{"compound": "CHCCHCCH adsorbed on Si-terminated PtSi(011) (axes b < a < c)", "method": "rev-vdW-DF2", "shortest C-Si distance (adsorbate C, surface Si) [angstrom]": 1.90, "shortest C-Pt distance (adsorbate C, surface Pt) [angstrom]": 2.38, "intra-adsorbate C–H bond length [angstrom]": 1.10, "maximum C-C bond length within the adsorbate [angstrom]": 1.49}
{"compound": "BF3/Ru(0001) adsorption system", "method": "detailed balance with unit sticking on rev-vdW-DF2", "remark": "this method missed its lab check on binding energies", "log10 of the desorption rate constant in s⁻¹ at 200 °C": 12.9, "log10 of the desorption rate constant in s⁻¹ at 300 °C": 13.0, "log10 of the desorption rate constant in s⁻¹ at 400 °C": 13.1}
{"compound": "(2×1)-reconstructed Si(001) with all other surface sites left bare", "system": "band of the Ge-H stretch of GeH bonded to Ge and two Si (one mode per cell) at the reacting site before the step Cl* + H* → HCl(g) (at the two atoms of one dimer (Ge-Cl and Ge-H)), 2.4 nm² cell", "method": "rev-vdW-DF2", "vibrational frequency in the harmonic approximation [1/cm]": 1999}
{"compound": "reaction Ir(CH2CHCH2)2(CH2CHCH)* → Ir(CH2CHCH2)2* + CH2CHCH* on Si-terminated IrSi(011) (axes b < a < c)", "method": "rev-vdW-DF2", "Ir-C bond length in the transition state (breaking bond) [angstrom]": 2.73, "imaginary frequency of the transition state (magnitude, rigid slab) [1/cm]": 190, "net Bader charge of the adsorbate at the transition state [e]": -2.69, "zero-point energy contribution to the forward activation barrier [eV]": -0.04}
{"compound": "bare monoclinic HfO2(-111)", "system": "N atom (in C6H18HfN3; bonded to 2 C and Hf) of the adsorbed product of the step Hf(NMe2)4 → Hf(NMe2)3* + NMe2*, coverage 0.76 per nm²", "method": "PBEsol ΔSCF on r2SCAN+rVV10 geometries", "remark": "its lab check passed, but had no case like this; the product may have lower forms", "binding energy E_b of the nitrogen 1s level with respect to the vacuum level of the surface without adsorbates (calibrated to one measured line) [eV]": 403.15}
{"compound": "a-SiO2 (4.1 Si-CH3/nm²)", "system": "F atom (bonded to Hf; F-Hf 1.94 Å; one of 2 alike) of intact adsorbed HfF4, coverage 0.69 per nm²", "method": "HSE06 ΔSCF on r2SCAN+rVV10 geometries", "remark": "its lab check passed, but had no case like this; one small patch, and a learned potential made the glass", "binding energy E_b of the fluorine 1s level with respect to the vacuum level of the surface without adsorbates (calibrated to one measured line) [eV]": 689.25}
{"compound": "gaseous Mo(CO)3", "system": "name: tricarbonylmolybdenum", "method": "ωB97M-V//ωB97X-D3(BJ)", "contribution of molybdenum 5s atomic orbitals to the molecular orbital holding the excess electron in the relaxed anion [%]": 49, "contribution of carbon 2p atomic orbitals to the molecular orbital holding the excess electron in the relaxed anion [%]": 9, "contribution of molybdenum 4d atomic orbitals to the molecular orbital holding the excess electron in the relaxed anion [%]": 9, "contribution of carbon 2s atomic orbitals to the molecular orbital holding the excess electron in the relaxed anion [%]": 8, "fraction of the relaxed anion's excess-electron orbital outside the occupied free-atom shells [%]": 23, "r_rms (added-electron orbital, anion at its optimized geometry) [angstrom]": 2.4}
{"compound": "Al(C2H5)(C5H7O2) at the Al/Rh-terminated RhAl (110) surface", "system": "acac: acetylacetonate", "method": "rev-vdW-DF2", "intra-adsorbate Al–O bond length [angstrom]": 1.88, "longest C-O bond length in the adsorbate [angstrom]": 1.45}
{"compound": "HfO2/SiO2/Si(110)", "system": "O atom (bonded to 2 Si at 1.60 to 1.69 Å with an angle of 140°; 3.3 Å from the defect's centre; 0.7 Å into the amorphous SiO2 from the Si/SiO2 interface at the channel's upper face) at a Si dangling bond (backed by three Si, a centre of the Pb family) (charge -1; 0.4 Å into the Si from the Si/SiO2 interface at the channel's upper face) in a stack", "method": "HSE06 ΔSCF", "remark": "atoms' shifts narrowly missed their lab check; one small model of the interface", "O 1s BE shift vs. the mean BE inside defect-free a-SiO2 on the channel's top surface [eV]": -0.90}
{"compound": "ZnO", "system": "vacancy on the Zn sublattice (V_Zn), charge -1, spin 1/2, about Cs symmetry, nucleus: Zn with 4 O at 1.92 to 2.01 Å, 2.01 Å from the atom with the most spin", "method": "DD-PBE0 on HSE06 geometries", "remark": "the isotropic part lacks core polarization", "⁶⁷Zn isotropic hyperfine interaction A_iso [MHz]": -17.8, "⁶⁷Zn anisotropic hyperfine constant b (A∥ = a + 2b) [MHz]": 2.31}
{"compound": "gaseous SiCl3(OtBu)⁺", "system": "doublet, cation of: (tert-butoxy)trichlorosilane", "method": "ωB97X-D3(BJ)", "zero-point energy [eV]": 3.540}
{"compound": "wurtzite AlN with Ca on 8.33% of the cation sites and Si on 8.33% of the cation sites", "system": "(0001) film at +1% biaxial strain, one quasi-random Al40Ca4Si4N48 cell", "method": "r2SCAN+rVV10", "remark": "not checked against measurements", "unit-cell edge length a [angstrom]": 3.172, "c [angstrom]": 5.000}
{"compound": "amorphous SiO2 (OH/Si = 1/6, modeled as Si36O75H6)", "system": "one H2 molecule", "method": "r2SCAN+rVV10", "remark": "not checked against measurements; the glass is a bond-switching model", "binding energy at the deepest site in the host (free gas as zero, negative if bound, median across 5 cells) [eV]": -0.13, "ZPE-corrected solution energy at the most stable site (relative to the free gas, negative if bound, median of 5 cells) [eV]": -0.08}
{"compound": "tetragonal (P42/nmc) HfO2 with Sr on 3.12% of the cation sites and compensating vacancies on 1.56% of the O sites", "system": "clamped to the polar phase's (111) plane at +1% biaxial strain, in its own lowest orientation, one quasi-random Hf31SrO63 cell", "method": "r2SCAN+rVV10", "remark": "the tetragonal cell is distorted, and is tetragonal only on average", "mass density [g/cc]": 10.261, "effective polar optical phonon frequency [1/cm]": 261}
{"compound": "Al3Sc", "space_group": "Pm-3m", "system": "Nb on Al's site at the antiphase boundary on (111), with a shift of 1/2[1-10]", "method": "RPBE on rescaled r2SCAN geometries (VASP)", "remark": "not checked against measurements", "segregation energy at the site closest to the fault plane (negative = bound) [eV]": -0.119, "E_seg at the most stable site near the fault, negative for binding [eV]": -1.230}
{"compound": "amorphous Ga2O3", "system": "O atom (neighbours Ga at 1.84 Å (which has 5 O), Ga at 1.86 Å (4 O), Ga at 1.97 Å (6 O)), defect-free, quenched sample 3", "method": "LAK ΔSCF on r2SCAN geometries", "remark": "not checked against measurements; a learned potential made the glass", "O 1s core-level shift (CLS) from the mean O binding energy in the pristine film [eV]": -0.67}
{"compound": "the reaction CH3NC(CH3)NC* → CH2NC(CH3)NC* + H* on Rh(111)", "method": "optB88-vdW//rev-vdW-DF2", "remark": "the same calculation in rev-vdW-DF2 missed its lab check", "activation energy from the adsorbed reactant [eV]": 0.66}
{"compound": "AlN", "system": "Ti dopant on an Al site (Ti_Al)", "method": "HSE06", "remark": "this method missed its lab check on levels", "luminescence band width at 300 K for capture of a hole by the defect with charge 0 [eV]": 0.65}
{"compound": "amorphous InGaZnO4 with a low mass density of 5.53 g cm⁻³", "system": "O atom (bonded to 1 In, 2 Ga and 1 Zn; 3.71 Å from the defect) at interstitial H (charge -1; as a hydroxyl; nearest metals In at 2.6 Å, In at 2.7 Å, In at 2.9 Å, Ga at 3.1 Å and In at 3.3 Å)", "method": "HSE06 on r2SCAN geometries", "remark": "such values missed their lab check; a learned potential made the glass; metals trap two of the electrons, and in HSE06 such forms are almost never as stable as charge +1", "¹⁷O quadrupolar coupling constant C_Q [MHz]": -3.16}
{"compound": "short-circuited Mo(110)/Hf0.5Zr0.5O2(100)/Mo(110) capacitor with a tetragonal (P42/nmc) film", "system": "8 cation planes thick, ordered alloy, clamped to the polar phase's lattice, pseudocubic indices, fourfold axis in the plane along the polar phase's long axis, bcc Mo strained to fit the film, abrupt single-domain model", "method": "r2SCAN+rVV10", "remark": "not checked against measurements", "polarization along the film normal for the mid-film structure at zero electric field, with respect to cubic fluorite [μC/cm²]": 0.9, "electric displacement D at the film center [μC/cm²]": 1.0, "strain normal to the interface at the film's mid-thickness, taking bulk with the same in-plane lattice as zero [%]": 0.1}
{"compound": "R3m InGaZnO4 with 11.1% of the In atoms replaced by Hf (1.4×10²¹ cm⁻³)", "system": "crystal with Ga and Zn in separate layers, periodic array of neutral dopants, at the undoped r2SCAN lattice, site symmetry m, no spin-orbit coupling", "method": "TASK on r2SCAN geometries", "remark": "the same calculation in HSE06 missed its lab check; another form is close in energy, and other methods may prefer it", "c-axis optical effective mass of the undoped host at the same electron density in the rigid-band approximation [m_0]": 0.557, "optical effective mass normal to c of the undoped host at the same electron density in the rigid-band approximation [m_0]": 0.444}
{"compound": "TiN", "space_group": "Fm-3m", "system": "Cl at an interstitial site (Cl_i), another low site, Cl takes a site of N and pushes that atom out, Cl next to 6 Ti and 10 N, host N displaced off the lattice sites, 0.13 Å from the nearest ideal N site", "method": "r2SCAN+rVV10 on rescaled r2SCAN geometries", "remark": "not checked against measurements; the small cell strains the interstitial, raising its energy", "ΔE without ZPE vs. the lowest-energy r2SCAN site (Cl next to 6 Ti and 6 N, host N off-lattice) [eV]": 0.11}
{"compound": "gas-phase dissociation LiMe⁻ → Li⁻ + CH3", "method": "ωB97M-V//ωB97X-D3(BJ)", "remark": "not checked against measurements; more diffuse functions might bind the anion more", "E_diss at 0 K [eV]": 1.82}
{"compound": "vapor-phase elimination of atomic Cl from TeO2Cl to give TeO2", "method": "B2GP-PLYP-D3(BJ)//ωB97X-D3(BJ)", "remark": "not checked against measurements", "0 K bond dissociation energy [eV]": 0.86}
{"compound": "ScPdZn", "space_group": "Cmcm", "system": "r2SCAN structure, axes a < c < b", "method": "PBEsol + Boltzmann transport with a constant mean free path", "remark": "the same calculation in r2SCAN missed its lab check; the mean Hall coefficient's sign depends on the scattering that is assumed", "weak-field ordinary Hall coefficient at 295 K with the magnetic field along the a axis [×10⁻¹⁰ m³/C]": -0.137, "ordinary Hall coefficient for B ∥ b and ω_cτ ≪ 1 at 295 K (R_H < 0 for electrons) [×10⁻¹⁰ m³/C]": 0.711, "low-field ordinary Hall coefficient R_H at 295 K for B ∥ c [×10⁻¹⁰ m³/C]": -0.128, "orientationally averaged weak-field ordinary Hall coefficient at 295 K [×10⁻¹⁰ m³/C]": 0.149}
{"compound": "α-Al2O3", "space_group": "R-3c", "system": "pair made of a C dopant on an O site and a C dopant on an Al site (C_O–C_Al), charge -3, C1 symmetry, local vibrational mode: the only one, mainly a stretch of C-C", "method": "r2SCAN", "KE(C)/KE(mode) for one of the defect's two C atoms": 0.52, "fraction of the mode's kinetic energy on the other of the two defect C atoms": 0.48, "angle between the c axis and the displacement of one of the two C atoms in the defect [degrees]": 52}
{"compound": "OH⁻-induced splitting of the Sn–O bond in a water-solvated tin silicate cluster (Sn(OH)3-OSi(OH)3)", "system": "3 further explicit waters, etchant at 1 mol/L, hydrolysis", "method": "r2SCAN-D4/SMD//B3LYP-D4", "remark": "this method missed its lab check; the change with temperature is unreliable; rough, as its top isn't a saddle; the metal has fewer neighbors than in many solids, so may react far more easily than its film; the metal may hold too few waters; ωB97M-V's barriers on metals are below measured ones; forms with a further bridge, which can be much lower, were left out", "log10 of the Eyring rate constant per bond (s⁻¹) at 80 °C and 1 M etchant": 7.7}
{"compound": "β-Si3N4(0001) with 6.0 NH2/nm² and 6.0 NH/nm²", "system": "band of the symmetric N-H stretch of NH2 bonded to Hf (one mode per cell) at the reacting site after the step N-HfCl3* + NH3 → N-HfCl2(NH2)* + HCl (earlier: HfCl4 binds at N-H and loses Cl as HCl), 1.5 nm² cell", "method": "PBEsol", "remark": "such values missed their lab check in r2SCAN+rVV10; the product may have lower forms", "vibrational frequency in the harmonic approximation [1/cm]": 3357}
{"compound": "single gas-phase pair of neutral In and W atoms", "system": "lowest electronic state found, relative to the separate atoms", "method": "scalar-relativistic Hartree-Fock", "remark": "not checked against measurements; lacks spin-orbit coupling, which matters here", "interaction energy ΔE_int at 1.8 Å [eV]": 12.63, "interaction energy ΔE_int at 2 Å [eV]": 5.854, "interaction energy ΔE_int at 2.2 Å [eV]": 2.488, "interaction energy ΔE_int at 2.4 Å [eV]": 0.843, "interaction energy ΔE_int at 2.6 Å [eV]": 0.132}
{"compound": "gaseous HfCl(NH2)2⁺", "system": "singlet, cation of: diamidochlorohafnium", "method": "ωB97X-D3(BJ)", "Hf-Cl internuclear distance [angstrom]": 2.295, "Hf–N distance (center to ligand) [angstrom]": 1.970, "Cl–Hf–N angle [degrees]": 116, "θ(N–Hf–N) [degrees]": 112}
{"compound": "Cu", "space_group": "Fm-3m", "system": "step along [1-10] on the (110) surface, unreconstructed, one layer high", "method": "LDA on rescaled PBEsol geometries", "remark": "not checked against measurements; not converged with the slab's thickness or the k-mesh; not resolved from the numerical error", "inverse-square step repulsion constant A (A/w² contribution to the step energy per length at separation w) [meV Å]": 110}
{"compound": "the gas-phase reaction Ru(nacnac)2 → Ru(nacnac) + nacnac", "system": "nacnac: N,N'-dimethyl-2,4-pentanediiminato", "method": "ωB97M(2)//PBE0-D3(BJ)", "remark": "not checked against measurements; a ground state's spin is unsure", "BDE at 298 K [kJ/mol]": 455.9}